DFT results

| compound | space group | theory | remark | result |
|---|---|---|---|---|
| BaCdBi$_{2}$ | I4/mmm | r²SCAN+rVV10 | metallic, and in good metals electrons carry most of the heat | B/G 1.54; longitudinal sound velocity v$_{L}$ 2.87 km s⁻¹; sound velocity v$_{T}$ (shear mode) 1.69 km s⁻¹; average acoustic velocity 1.87 km s⁻¹; T$_{Debye}$ 173 K; minimal lattice thermal conductivity (k$_{min}$) 0.33 W/(m·K) |
| Ta2Cr4Zn3C3 | C2/c | DFT (r2SCAN) | - | EFG tensor eigenvalue V$_{zz}$ for Ta 5.53 ×10²¹ V/m²; Ta quadrupolar asymmetry parameter η$_{Q}$ 0.15; modulus of the tantalum nuclear quadrupole coupling e²Qq/h 424 MHz; highest zero-field quadrupole resonance frequency of the Ta nuclei 90.6 MHz |